Relaxed structures from a DFT study of interstitial W in Zn4SeS3 (P-43m)

They can include metastable forms and reference structures, such as a clean host or a free molecule. Learned potentials proposed many of the starting structures, and made any amorphous part.

A periodic cell (S18Se6WZn24, charge +2, net moment 2 μB), relaxed in HSE06:
49
Lattice="-5.4591 -5.4591 5.4591 -5.4591 5.4591 5.4591 -5.4591 0 -10.9182" pbc="T T T"
S -8.174 0.008 -8.183
Zn -6.896 1.414 -6.833
S -8.186 -2.767 -5.464
Se -5.474 0.009 -5.472
S -8.187 2.881 -5.459
Se -10.901 0.011 -5.448
Zn -9.478 1.413 -4.086
Zn -6.838 -1.393 -4.032
Zn -9.651 -3.863 -3.91
S -10.834 2.82 -2.822
S -5.454 -2.706 -2.722
S -8.2 0.007 -2.736
S -2.685 -0.022 -2.709
S -10.997 -2.64 -2.641
S -13.688 0.006 -2.627
S -5.352 2.602 -2.615
Zn -12.185 1.601 -1.557
Zn -6.83 -4.022 -1.404
Zn -9.494 -1.382 -1.381
Zn -4.035 -1.403 -1.393
Zn -9.496 4.1 -1.407
Zn -6.876 1.344 -1.344
S -8.206 -2.742 -0.009
Se -5.457 -0.052 0
Se -16.319 0.004 -0.028
W -13.648 0.022 0
Se -10.978 0.007 0.023
S -8.227 2.722 -0.031
Zn -4.039 1.345 1.342
Zn -6.896 4.065 1.347
Zn -9.467 -4.123 1.392
Zn -6.882 -1.402 1.392
Zn -1.423 -1.382 1.381
Zn -9.529 1.446 1.436
Zn -12.115 -1.574 1.609
S -13.606 0.002 2.629
S -5.563 2.602 2.613
S -5.463 -2.705 2.72
S -8.231 -0.021 2.707
Zn -4.26 3.88 3.855
Zn -6.848 -4.011 4.021
Zn -4.079 -1.392 4.03
Zn -9.479 -1.394 4.111
Zn -6.908 1.337 4.065
S -8.148 -2.734 5.489
Se -10.917 0.004 5.458
S -8.168 2.718 5.467
Zn -6.88 -1.356 6.867
Zn -9.546 1.438 6.861

A periodic cell (S18Se6WZn24, charge +1, net moment 1 μB), relaxed in HSE06:
49
Lattice="-5.4591 -5.4591 5.4591 -5.4591 5.4591 5.4591 -5.4591 0 -10.9182" pbc="T T T"
S -8.188 -0.009 -8.184
Zn -6.874 1.381 -6.844
S -8.165 -2.762 -5.484
Se -5.44 -0.011 -5.481
S -8.166 2.767 -5.456
Se -10.931 -0.008 -5.441
Zn -6.842 -1.406 -4.062
Zn -9.481 1.38 -4.091
Zn -9.663 -3.891 -3.974
S -10.819 2.818 -2.832
S -10.984 -2.661 -2.66
S -5.447 -2.702 -2.729
S -8.19 -0.013 -2.732
S -2.695 -0.011 -2.712
S -5.367 2.635 -2.65
S -13.667 0.045 -2.613
Zn -12.161 1.61 -1.531
Zn -6.84 -4.027 -1.425
Zn -9.514 -1.384 -1.37
Zn -4.039 -1.401 -1.394
Zn -6.868 1.355 -1.369
Zn -9.454 4.103 -1.438
S -8.195 -2.737 -0.01
W -13.66 0.005 0.002
Se -10.967 0.029 -0.001
Se -5.456 -0.034 0
S -8.196 2.731 -0.028
Zn -9.472 -4.11 1.385
Zn -6.879 -1.396 1.393
Zn -1.426 -1.392 1.372
Zn -9.537 1.445 1.401
Zn -4.045 1.36 1.37
Zn -6.875 4.071 1.367
Zn -12.157 -1.583 1.523
S -13.588 0.013 2.637
S -5.475 -2.7 2.73
S -8.229 -0.005 2.703
S -5.53 2.643 2.661
Zn -6.868 -4 4.046
Zn -4.23 3.893 3.977
Zn -9.499 -1.377 4.098
Zn -4.075 -1.406 4.06
Zn -6.901 1.351 4.067
Se -5.48 -5.436 5.441
S -8.182 -2.711 5.495
Se -10.919 0.02 5.465
S -8.19 2.708 5.468
Zn -6.912 -1.35 6.908
Zn -9.537 1.426 6.899

A periodic cell (S18Se6WZn24), relaxed in HSE06 with forces of up to 0.24 eV/Å left:
49
Lattice="-5.4591 -5.4591 5.4591 -5.4591 5.4591 5.4591 -5.4591 0 -10.9182" pbc="T T T"
Zn -6.906 1.333 -6.861
S -8.098 -2.884 -5.733
S -8.226 2.686 -5.53
Se -10.903 -5.403 -5.436
Se -10.908 -0.022 -5.428
Se -5.525 -0.029 -5.397
Zn -9.539 1.459 -4.084
Zn -4.07 1.33 -4.005
Zn -9.748 -3.912 -3.919
Zn -7.044 -1.139 -3.848
S -10.904 2.804 -2.795
S -2.705 -0.022 -2.701
S -5.411 2.687 -2.701
S -11.116 -2.62 -2.611
S -8.359 0.221 -2.553
Zn -8.756 -2.176 -2.171
Zn -12.221 1.293 -1.657
Zn -14.972 -1.351 -1.392
Zn -4.04 -1.387 -1.363
Zn -6.823 1.452 -1.368
Zn -9.576 4.046 -1.336
Zn -7.037 -3.864 -1.14
Se -5.477 -0.024 0.005
S -8.106 2.808 -0.014
Se -11.055 0.147 0.145
S -8.361 -2.584 0.216
Zn -12.247 -1.625 1.314
Zn -9.242 1.292 1.297
Zn -1.414 -1.354 1.372
Zn -4.077 1.402 1.39
Zn -6.808 4.103 1.421
Zn -6.813 -1.422 1.465
W -12.601 1.737 1.731
S -13.583 -0.251 2.616
S -10.594 2.598 2.631
S -5.431 -2.76 2.748
S -2.768 -0.021 2.71
S -5.439 2.75 2.738
S -8.088 -0.025 2.792
Zn -9.55 -1.344 4.036
Zn -6.868 -4.051 4.066
Zn -4.08 -1.393 4.066
Zn -6.806 1.42 4.088
S -8.248 -2.735 5.414
Se -10.967 0.072 5.416
S -8.164 2.732 5.462
Zn -6.927 -1.431 6.797
Zn -9.53 1.414 6.821
S -8.237 -0.035 8.092

A periodic cell (S18Se6WZn24, charge -1, net moment 3 μB), relaxed in HSE06:
49
Lattice="-5.4591 -5.4591 5.4591 -5.4591 5.4591 5.4591 -5.4591 0 -10.9182" pbc="T T T"
Zn -6.877 1.472 -6.883
S -8.455 -3.052 -5.794
Se -5.429 0.137 -5.493
S -8.213 2.763 -5.492
Se -10.895 0.018 -5.435
Zn -9.559 1.522 -4.063
Zn -9.657 -4.124 -3.96
Zn -6.915 -0.996 -3.99
S -10.984 -2.675 -2.728
S -2.736 0.031 -2.709
S -10.989 2.765 -2.72
S -8.301 0.297 -2.608
Zn -8.617 -2.12 -2.307
Zn -12.305 1.275 -1.536
Zn -4.023 -1.348 -1.353
Zn -6.992 -4.105 -1.253
Zn -6.853 1.523 -1.345
Zn -9.605 3.988 -1.299
Se -10.95 0.045 0.037
Se -5.475 0.027 -0.006
S -8.229 -2.659 0.072
S -8.191 2.763 0.091
Zn -9.504 -3.996 1.429
Zn -12.302 -1.429 1.379
Zn -6.817 -1.433 1.389
Zn -1.46 -1.39 1.426
Zn -9.393 1.288 1.401
Zn -4.079 1.419 1.394
W -12.432 1.979 1.53
Zn -6.868 4.06 1.485
S -5.45 -2.743 2.717
S -2.751 0.044 2.732
S -10.899 -2.698 2.753
S -13.688 -0.178 2.759
S -8.093 -0.075 2.77
S -5.471 2.709 2.763
S -10.581 2.404 3.031
Zn -4.084 -1.349 4.027
Zn -6.838 -4.051 4.063
Zn -9.522 -1.369 4.067
Zn -6.865 1.392 4.098
S -8.207 -2.749 5.427
Se -10.956 -0.056 5.505
S -8.191 2.718 5.499
Se -5.517 5.408 5.464
Zn -6.857 -1.443 6.792
Zn -9.544 1.375 6.845
S -8.217 -0.087 8.086
Zn -9.532 -1.374 9.505

A periodic cell (S18Se6WZn24, charge +4, net moment 2 μB), relaxed in HSE06:
49
Lattice="-5.4591 -5.4591 5.4591 -5.4591 5.4591 5.4591 -5.4591 0 -10.9182" pbc="T T T"
Zn -6.891 1.38 -6.857
S -8.205 -2.842 -5.473
Se -5.476 0.019 -5.483
S -8.2 2.9 -5.475
Zn -9.515 1.377 -4.087
Zn -6.818 -1.378 -4.03
Zn -9.74 -3.785 -3.888
S -10.81 2.881 -2.889
S -8.208 0.01 -2.76
S -5.454 -2.696 -2.742
S -2.689 -0.019 -2.696
S -11.05 -2.582 -2.603
S -5.346 2.598 -2.615
S -13.706 0.046 -2.528
Zn -12.128 1.694 -1.603
Zn -6.788 -3.969 -1.378
Zn -9.46 -1.384 -1.397
Zn -4.048 -1.39 -1.393
Zn -6.877 1.341 -1.354
Zn -9.511 4.113 -1.409
S -8.23 2.741 -0.075
S -8.225 -2.747 -0.021
Se -5.474 -0.051 -0.011
W -13.654 0.024 -0.025
Se -16.285 0.054 -0.019
Se -11.042 0.051 -0.009
Zn -4.07 1.34 1.333
Zn -6.927 4.08 1.339
Zn -9.461 -4.13 1.398
Zn -6.904 -1.389 1.37
Zn -1.483 -1.376 1.367
Zn -9.49 1.507 1.438
Zn -12.085 -1.635 1.573
S -13.621 0.052 2.504
S -5.606 2.597 2.59
S -5.497 -2.694 2.718
S -8.264 -0.019 2.671
S -2.739 0.009 2.736
Zn -4.333 3.819 3.873
Zn -6.916 -3.957 3.998
Zn -4.13 -1.378 4.006
Zn -6.95 1.328 4.036
Zn -9.484 -1.379 4.098
Se -10.935 -0.007 5.447
S -8.18 -2.719 5.506
Se -5.473 0.02 5.457
S -8.179 2.716 5.455
Zn -6.894 -1.353 6.838
Zn -9.629 1.503 6.801

A periodic cell (S18Se6WZn24, charge -2), relaxed in HSE06 with forces of up to 0.21 eV/Å left:
49
Lattice="-5.4591 -5.4591 5.4591 -5.4591 5.4591 5.4591 -5.4591 0 -10.9182" pbc="T T T"
Se -5.466 0.002 -10.852
Zn -6.898 1.43 -6.989
Zn -9.54 -1.412 -6.812
S -8.22 -2.956 -5.708
Se -5.357 0.198 -5.593
S -8.261 2.63 -5.576
Se -10.928 -0.015 -5.427
Zn -6.696 -1.223 -4.153
Zn -9.552 1.44 -4.056
Zn -9.584 -3.933 -3.975
Zn -12.298 4.042 -4
S -8.161 0.157 -2.781
S -11.022 -2.619 -2.728
S -10.903 2.736 -2.695
S -2.775 -0.049 -2.632
S -5.437 2.66 -2.643
Zn -8.542 -2.154 -2.266
Zn -12.25 1.186 -1.504
Zn -9.459 4.2 -1.525
Zn -6.901 1.397 -1.349
Zn -4.08 -1.427 -1.236
Zn -6.968 -3.857 -1.095
S -8.143 2.896 -0.076
Se -10.917 0.025 0.11
Se -5.529 -0.016 0.076
S -8.279 -2.556 0.25
Zn -10.168 2.4 0.767
Zn -12.165 -1.7 1.2
Zn -4.114 1.398 1.424
Zn -9.472 -4.04 1.495
Zn -6.884 4.039 1.519
Zn -6.874 -1.373 1.611
W -12.394 1.777 1.772
S -13.537 -0.288 2.403
S -2.776 -0.036 2.722
S -5.451 -2.785 2.797
S -8.213 0.003 2.78
S -5.506 2.684 2.803
S -10.432 2.239 3.163
Zn -9.549 -1.32 4.048
Zn -6.88 -4.089 4.116
Zn -6.946 1.331 4.096
Zn -4.104 4.072 4.077
S -8.271 -2.764 5.447
Se -11.019 -0.042 5.536
S -8.15 2.701 5.579
Zn -6.929 -1.441 6.791
Zn -9.574 1.368 6.857
S -8.258 -0.08 8.12

A periodic cell (S18Se6WZn24, charge -4), relaxed in HSE06 with forces of up to 0.34 eV/Å left:
49
Lattice="-5.4591 -5.4591 5.4591 -5.4591 5.4591 5.4591 -5.4591 0 -10.9182" pbc="T T T"
Zn -6.961 1.343 -6.904
S -8.384 -2.446 -5.785
Se -5.475 -0.053 -5.552
S -8.219 2.661 -5.508
Zn -9.562 1.373 -4.165
Zn -7.039 -1.54 -4.118
Zn -4.001 1.213 -4.124
Zn -9.574 -3.856 -4.019
S -10.806 2.848 -2.875
S -11.097 -2.687 -2.722
S -2.71 -0.143 -2.75
S -8.294 -0.008 -2.744
S -13.514 0.126 -2.749
S -5.276 2.31 -2.526
Zn -7.326 -3.255 -2.04
Zn -9.375 4.163 -1.563
Zn -4.06 -1.503 -1.401
Zn -9.703 -1.366 -1.405
Zn -12.082 1.63 -1.389
Zn -6.956 1.242 -1.313
Zn -13.926 -0.314 -0.411
S -8.184 2.753 -0.054
S -8.278 -2.768 -0.037
Se -5.502 -0.147 0.032
Se -10.69 -0.418 0.517
Zn -10.276 2.337 0.756
W -12.56 1.32 1.079
Zn -1.408 -1.376 1.325
Zn -6.967 -1.502 1.415
Zn -4.202 1.42 1.41
Zn -6.721 3.933 1.436
Zn -12.147 -2.05 1.496
S -5.561 -2.894 2.615
S -2.811 -0.018 2.637
S -13.081 -0.404 2.8
S -8.175 -0.171 2.762
S -5.465 2.664 2.834
S -10.426 2.123 3.117
Zn -4.361 -1.342 3.798
Zn -6.973 1.35 3.963
Zn -6.93 -4.129 4.058
Zn -9.576 -1.396 4.086
Se -11.012 -0.051 5.447
Se -5.56 -0.022 5.428
Se -5.495 -5.406 5.458
S -8.254 -2.802 5.47
S -8.169 2.684 5.518
Zn -7.003 -1.394 6.831
Zn -9.532 1.226 6.798

A periodic cell (S18Se6WZn24, charge +6), relaxed in HSE06 with forces of up to 0.21 eV/Å left:
49
Lattice="-5.4591 -5.4591 5.4591 -5.4591 5.4591 5.4591 -5.4591 0 -10.9182" pbc="T T T"
Zn -6.973 1.39 -6.9
Se -5.422 0.104 -5.54
S -8.26 2.718 -5.516
S -8.113 -2.793 -5.369
Se -10.918 -0.048 -5.435
Zn -10.015 -4.019 -4.073
Zn -6.88 -0.951 -4.053
Zn -9.555 1.395 -4.139
Zn -4.066 1.379 -3.98
S -2.696 0.013 -2.771
S -10.9 2.768 -2.806
S -11.057 -2.631 -2.679
S -8.267 0.109 -2.662
S -5.436 2.715 -2.69
Zn -12.34 1.356 -1.861
Zn -9.316 -1.627 -1.662
Zn -6.798 1.401 -1.365
Zn -3.695 -1.087 -1.087
Zn -9.825 3.722 -1.087
Zn -6.9 -4.034 -0.941
Se -10.954 0.048 0.015
Se -5.489 -0.032 -0.002
S -8.107 2.78 -0.007
S -8.304 -2.642 0.079
Zn -4.093 1.44 1.349
Zn -12.308 -1.791 1.359
Zn -6.836 -1.398 1.424
Zn -1.442 -1.378 1.353
W -12.314 1.387 1.368
Zn -9.075 1.367 1.416
Zn -6.78 4.082 1.479
S -2.724 0.025 2.646
S -13.591 0.12 2.635
S -11.047 2.666 2.64
S -5.481 -2.769 2.681
S -5.456 2.697 2.726
S -8.124 -0.043 2.806
Zn -4.39 -1.077 3.666
Zn -6.883 -4.009 4.027
Zn -4.106 4.043 4.002
Zn -9.49 -1.41 4.059
Zn -6.795 1.416 4.094
S -8.222 -2.757 5.413
Se -5.512 5.42 5.368
Se -10.874 -0.051 5.464
S -8.155 2.684 5.465
Zn -6.975 -1.394 6.751
Zn -9.545 1.437 6.812
S -8.286 -0.044 8.113

A periodic cell (S18Se6WZn24, charge -3, net moment 1 μB), relaxed in HSE06 with forces of up to 0.14 eV/Å left:
49
Lattice="-5.4591 -5.4591 5.4591 -5.4591 5.4591 5.4591 -5.4591 0 -10.9182" pbc="T T T"
Se -5.487 0.02 -10.876
Zn -6.915 1.445 -6.998
Zn -9.528 -1.43 -6.811
S -8.238 -2.978 -5.744
Se -5.38 0.218 -5.595
S -8.272 2.644 -5.582
Se -10.916 -0.018 -5.426
Zn -6.678 -1.228 -4.121
Zn -9.555 -3.928 -3.962
Zn -9.562 1.47 -4.049
Zn -12.281 4.054 -3.997
S -8.187 0.2 -2.76
S -11.042 -2.629 -2.746
S -2.793 -0.025 -2.652
S -10.92 2.737 -2.677
S -5.461 2.697 -2.648
Zn -8.494 -2.146 -2.276
Zn -12.232 1.17 -1.476
Zn -9.458 4.181 -1.476
Zn -4.096 -1.449 -1.292
Zn -6.907 1.42 -1.349
Zn -6.964 -3.923 -1.138
Se -5.519 -0.017 0.047
S -8.133 2.884 -0.032
Se -10.889 0.017 0.119
S -8.252 -2.583 0.24
Zn -10.155 2.434 0.855
Zn -12.208 -1.625 1.213
Zn -4.118 1.395 1.412
Zn -9.504 -4.007 1.481
Zn -6.881 4.044 1.539
Zn -6.851 -1.393 1.578
W -12.379 1.792 1.789
S -13.701 -0.314 2.351
S -2.787 -0.033 2.714
S -5.441 -2.787 2.776
S -8.165 -0.031 2.781
S -5.505 2.676 2.807
S -10.338 2.136 3.235
Zn -9.552 -1.308 4.037
Zn -6.888 -4.083 4.088
Zn -6.949 1.329 4.109
Zn -4.112 4.086 4.077
S -8.277 -2.767 5.43
Se -10.999 -0.059 5.562
S -8.131 2.717 5.583
Zn -6.932 -1.449 6.78
Zn -9.547 1.371 6.851
S -8.247 -0.09 8.116

A periodic cell (S18Se6WZn24, charge +5, net moment 1 μB), relaxed in HSE06:
49
Lattice="-5.4591 -5.4591 5.4591 -5.4591 5.4591 5.4591 -5.4591 0 -10.9182" pbc="T T T"
Zn -6.955 1.396 -6.891
Se -5.43 0.088 -5.524
S -8.249 2.72 -5.505
S -8.137 -2.771 -5.405
Se -10.926 -0.032 -5.44
Zn -9.929 -4.031 -4.08
Zn -9.55 1.399 -4.13
Zn -6.868 -1.029 -4.047
S -2.701 0.019 -2.77
S -10.91 2.753 -2.792
S -11.038 -2.654 -2.699
S -8.256 0.093 -2.682
S -5.442 2.716 -2.702
Zn -12.333 1.35 -1.768
Zn -9.344 -1.601 -1.638
Zn -6.812 1.405 -1.376
Zn -3.725 -1.11 -1.115
Zn -9.79 3.752 -1.116
Zn -6.881 -4.026 -1.017
Se -10.924 0.035 0
Se -5.488 -0.02 -0.005
S -8.114 2.765 0.005
S -8.285 -2.655 0.063
Zn -12.309 -1.719 1.36
Zn -6.846 -1.392 1.415
Zn -1.433 -1.386 1.364
W -12.345 1.374 1.36
Zn -9.177 1.365 1.41
Zn -4.091 1.443 1.352
Zn -9.527 -4.073 1.462
Zn -6.796 4.077 1.465
S -5.482 -2.762 2.681
S -2.721 0.031 2.652
S -13.618 0.092 2.674
S -11.03 2.661 2.653
S -5.455 2.707 2.726
S -8.135 -0.033 2.786
Zn -4.368 -1.092 3.692
Zn -6.88 -4.011 4.035
Zn -4.1 4.05 4.013
Zn -9.497 -1.401 4.052
Zn -6.81 1.418 4.076
S -8.221 -2.746 5.416
Se -5.516 5.423 5.381
Se -10.883 -0.039 5.468
S -8.158 2.689 5.465
Zn -6.958 -1.396 6.769
Zn -9.538 1.43 6.823
S -8.267 -0.035 8.125

A periodic cell (S18Se6WZn24, net moment 2 μB), relaxed in HSE06:
49
Lattice="-5.4591 -5.4591 5.4591 -5.4591 5.4591 5.4591 -5.4591 0 -10.9182" pbc="T T T"
Zn -6.845 1.405 -6.892
Zn -9.495 -1.368 -6.833
S -8.324 -3.018 -5.63
S -8.206 2.712 -5.538
Se -10.887 0.005 -5.434
Se -5.537 0.007 -5.417
Zn -9.776 -4.176 -4.136
Zn -9.57 1.522 -4.079
Zn -4.141 1.383 -3.99
Zn -7.054 -1.057 -3.863
S -10.913 -2.738 -2.743
S -2.731 0.033 -2.728
S -10.976 2.783 -2.723
S -8.384 0.284 -2.556
Zn -8.658 -2.112 -2.13
Zn -12.297 1.282 -1.539
Zn -6.832 1.479 -1.372
Zn -3.944 -1.328 -1.303
Zn -9.599 4.051 -1.333
Zn -7.073 -3.919 -1.118
Se -5.485 -0.02 -0.011
S -8.125 2.824 -0.019
Se -10.99 0.109 0.118
S -8.36 -2.591 0.239
Zn -12.32 -1.499 1.337
Zn -9.216 1.269 1.285
Zn -1.465 -1.404 1.421
Zn -4.08 1.393 1.371
Zn -6.844 4.106 1.433
Zn -6.786 -1.445 1.465
W -12.374 1.866 1.79
S -13.751 -0.127 2.559
S -2.749 0.017 2.724
S -10.427 2.619 2.718
S -5.472 2.714 2.703
S -5.392 -2.751 2.761
S -10.93 -2.695 2.761
S -8.074 -0.052 2.786
Zn -6.88 -4.015 4.031
Zn -9.54 -1.344 4.05
Zn -6.824 1.408 4.086
S -8.222 -2.726 5.431
Se -10.981 0.046 5.433
Se -5.586 5.351 5.353
S -8.177 2.687 5.497
Zn -6.832 -1.453 6.809
Zn -9.533 1.362 6.849
S -8.197 -0.085 8.094
Zn -9.518 -1.414 9.464

A periodic cell (S18Se6WZn24, charge +5, net moment 1 μB), relaxed in DD-RSH-CAM with forces of up to 0.17 eV/Å left:
49
Lattice="-5.4591 -5.4591 5.4591 -5.4591 5.4591 5.4591 -5.4591 0 -10.9182" pbc="T T T"
Zn -6.958 1.397 -6.893
Se -5.426 0.09 -5.536
S -8.249 2.722 -5.505
S -8.131 -2.756 -5.4
Se -10.904 -0.051 -5.431
Zn -9.941 -4.024 -4.074
Zn -9.547 1.402 -4.127
Zn -6.859 -1.003 -4.045
S -2.711 0.009 -2.78
S -10.904 2.765 -2.794
S -11.047 -2.643 -2.697
S -8.256 0.099 -2.673
S -5.444 2.721 -2.698
Zn -12.328 1.356 -1.772
Zn -9.364 -1.579 -1.626
Zn -6.81 1.407 -1.371
Zn -3.74 -1.136 -1.134
Zn -9.764 3.774 -1.134
Zn -6.89 -4.011 -1.013
Se -10.934 0.047 0.02
Se -5.489 -0.04 -0.017
S -8.109 2.769 0.005
S -8.295 -2.643 0.066
Zn -4.091 1.42 1.344
Zn -12.306 -1.716 1.359
Zn -6.844 -1.396 1.423
Zn -1.436 -1.388 1.356
W -12.35 1.389 1.368
Zn -9.178 1.379 1.419
Zn -9.535 -4.068 1.46
Zn -6.784 4.073 1.465
S -11.034 2.678 2.646
S -5.478 -2.773 2.685
S -2.722 0.019 2.659
S -13.621 0.095 2.666
S -5.45 2.688 2.725
S -8.131 -0.028 2.787
Zn -4.348 -1.119 3.711
Zn -6.887 -4.026 4.032
Zn -9.496 -1.401 4.048
Zn -4.099 4.045 4.011
Zn -6.797 1.399 4.089
S -8.226 -2.756 5.412
Se -5.508 5.427 5.384
Se -10.893 -0.035 5.451
S -8.161 2.679 5.461
Zn -6.968 -1.4 6.763
Zn -9.54 1.417 6.818
S -8.265 -0.035 8.129

A periodic cell (S18Se6WZn24, charge +4, net moment 2 μB), relaxed in DD-RSH-CAM with forces of up to 0.15 eV/Å left:
49
Lattice="-5.4591 -5.4591 5.4591 -5.4591 5.4591 5.4591 -5.4591 0 -10.9182" pbc="T T T"
S -8.197 0.009 -8.176
Zn -6.898 1.387 -6.849
S -8.204 -2.852 -5.472
Se -5.481 0.019 -5.484
S -8.2 2.92 -5.475
Zn -9.507 1.384 -4.096
Zn -6.822 -1.384 -4.035
Zn -9.752 -3.769 -3.874
S -10.796 2.9 -2.906
S -8.208 0.012 -2.765
S -5.455 -2.698 -2.744
S -2.682 -0.027 -2.689
S -11.063 -2.562 -2.586
S -5.333 2.582 -2.602
S -13.711 0.053 -2.52
Zn -12.117 1.708 -1.616
Zn -6.791 -3.974 -1.381
Zn -9.459 -1.374 -1.389
Zn -4.047 -1.399 -1.393
Zn -6.876 1.334 -1.351
Zn -9.506 4.128 -1.416
S -8.236 2.742 -0.085
S -8.23 -2.754 -0.022
Se -5.474 -0.063 -0.011
W -13.654 0.029 -0.024
Se -16.281 0.061 -0.019
Se -11.047 0.058 -0.009
Zn -4.07 1.332 1.33
Zn -6.931 4.075 1.333
Zn -9.457 -4.141 1.402
Zn -6.906 -1.398 1.37
Zn -1.482 -1.366 1.359
Zn -9.492 1.507 1.431
Zn -12.072 -1.643 1.584
S -13.617 0.058 2.494
S -5.618 2.581 2.577
S -5.495 -2.695 2.72
S -8.272 -0.026 2.664
Zn -4.346 3.811 3.861
Zn -6.914 -3.957 4.003
Zn -4.126 -1.384 4.012
Zn -6.955 1.318 4.032
Zn -9.48 -1.384 4.104
Se -10.935 -0.009 5.448
S -8.175 -2.719 5.516
Se -5.469 0.022 5.458
S -8.174 2.709 5.457
Zn -6.9 -1.338 6.845
Zn -9.626 1.498 6.805

A periodic cell (S18Se6WZn24, charge +3, net moment 3 μB), relaxed in DD-RSH-CAM:
49
Lattice="-5.4591 -5.4591 5.4591 -5.4591 5.4591 5.4591 -5.4591 0 -10.9182" pbc="T T T"
S -8.203 0.008 -8.164
Zn -6.91 1.41 -6.841
Se -10.872 -5.405 -5.486
S -8.204 -2.864 -5.473
Se -10.916 0.017 -5.457
Se -5.493 0.015 -5.487
S -8.202 2.926 -5.473
Zn -6.836 -1.406 -4.052
Zn -9.498 1.409 -4.103
Zn -9.764 -3.836 -3.868
S -10.811 2.887 -2.888
S -8.204 0.01 -2.78
S -5.452 -2.694 -2.738
S -2.692 -0.022 -2.71
S -11.054 -2.575 -2.601
S -13.711 0.054 -2.579
S -5.34 2.591 -2.612
Zn -12.105 1.632 -1.619
Zn -6.807 -3.991 -1.401
Zn -9.481 -1.354 -1.392
Zn -4.045 -1.395 -1.395
Zn -6.884 1.34 -1.364
Zn -9.502 4.139 -1.429
S -8.244 2.739 -0.081
S -8.228 -2.744 -0.031
Se -5.474 -0.051 -0.012
W -13.661 0.024 -0.015
Se -10.994 0.055 -0.004
Zn -4.063 1.339 1.338
Zn -6.927 4.069 1.326
Zn -9.469 -4.131 1.384
Zn -6.906 -1.395 1.37
Zn -1.467 -1.353 1.363
Zn -9.512 1.481 1.427
Zn -12.058 -1.573 1.594
S -13.614 0.054 2.552
S -5.609 2.59 2.586
S -5.497 -2.693 2.712
S -8.258 -0.021 2.685
Zn -4.349 3.881 3.843
Zn -6.897 -3.978 4.005
Zn -4.115 -1.405 4.026
Zn -9.482 -1.39 4.109
Zn -6.941 1.329 4.05
Se -10.934 0 5.446
S -8.165 -2.721 5.512
S -8.18 2.716 5.466
Zn -9.601 1.468 6.837
Zn -6.905 -1.322 6.861

A periodic cell (S18Se6WZn24, charge +2, net moment 2 μB), relaxed in DD-RSH-CAM:
49
Lattice="-5.4591 -5.4591 5.4591 -5.4591 5.4591 5.4591 -5.4591 0 -10.9182" pbc="T T T"
S -8.173 0.007 -8.178
Zn -6.903 1.419 -6.826
S -8.186 -2.789 -5.464
Se -5.479 0.008 -5.473
S -8.187 2.895 -5.459
Se -10.896 0.01 -5.448
Zn -9.471 1.418 -4.092
Zn -6.844 -1.401 -4.038
Zn -9.663 -3.855 -3.898
S -10.823 2.835 -2.835
S -5.454 -2.705 -2.722
S -8.201 0.006 -2.741
S -2.679 -0.026 -2.705
S -11.009 -2.625 -2.628
S -13.69 0.014 -2.612
S -5.343 2.591 -2.606
Zn -12.173 1.608 -1.569
Zn -6.832 -4.024 -1.407
Zn -9.496 -1.372 -1.374
Zn -4.032 -1.409 -1.393
Zn -9.492 4.114 -1.414
Zn -6.876 1.338 -1.342
S -8.211 -2.746 -0.011
Se -5.457 -0.06 0
Se -16.312 0.013 -0.027
W -13.648 0.023 0
Se -10.984 0.015 0.022
S -8.232 2.723 -0.041
Zn -4.038 1.339 1.34
Zn -6.899 4.061 1.341
Zn -9.465 -4.131 1.394
Zn -6.885 -1.408 1.392
Zn -1.421 -1.372 1.374
Zn -9.531 1.447 1.432
Zn -12.108 -1.581 1.614
S -13.604 0.012 2.613
S -5.572 2.591 2.603
S -5.463 -2.704 2.72
S -8.238 -0.026 2.703
Zn -4.268 3.873 3.849
Zn -6.846 -4.011 4.025
Zn -4.073 -1.4 4.035
Zn -9.477 -1.398 4.117
Zn -6.91 1.329 4.063
S -8.142 -2.734 5.498
Se -10.917 0.004 5.458
S -8.164 2.714 5.468
Zn -6.884 -1.342 6.875
Zn -9.544 1.436 6.865

A periodic cell (S18Se6WZn24, charge +1, net moment 1 μB), relaxed in DD-RSH-CAM:
49
Lattice="-5.4591 -5.4591 5.4591 -5.4591 5.4591 5.4591 -5.4591 0 -10.9182" pbc="T T T"
S -8.187 -0.011 -8.178
Zn -6.88 1.387 -6.838
S -8.166 -2.787 -5.482
Se -5.445 -0.012 -5.481
S -8.166 2.792 -5.458
Se -10.928 -0.009 -5.44
Zn -6.847 -1.414 -4.066
Zn -9.474 1.387 -4.1
Zn -9.669 -3.891 -3.964
S -10.809 2.83 -2.844
S -5.446 -2.7 -2.729
S -8.192 -0.013 -2.738
S -2.69 -0.015 -2.709
S -10.992 -2.652 -2.65
S -13.67 0.048 -2.599
S -5.358 2.624 -2.641
Zn -12.152 1.614 -1.543
Zn -6.84 -4.027 -1.427
Zn -9.517 -1.376 -1.365
Zn -4.036 -1.405 -1.393
Zn -6.868 1.35 -1.368
Zn -9.451 4.114 -1.445
S -8.199 -2.74 -0.011
W -13.66 0.007 0.003
Se -10.978 0.033 0
Se -5.455 -0.041 0.001
S -8.201 2.732 -0.037
Zn -9.47 -4.117 1.386
Zn -6.882 -1.4 1.393
Zn -1.424 -1.384 1.367
Zn -9.541 1.444 1.396
Zn -4.044 1.354 1.368
Zn -6.878 4.067 1.362
Zn -12.148 -1.584 1.532
S -13.584 0.02 2.625
S -5.476 -2.699 2.73
S -8.235 -0.008 2.699
S -5.538 2.633 2.653
Zn -6.867 -3.999 4.049
Zn -4.238 3.894 3.97
Zn -9.497 -1.378 4.103
Zn -4.071 -1.415 4.066
Zn -6.903 1.344 4.065
Se -5.472 -5.431 5.439
S -8.178 -2.71 5.503
Se -10.919 0.021 5.466
S -8.187 2.704 5.47
Zn -6.914 -1.341 6.914
Zn -9.536 1.423 6.904
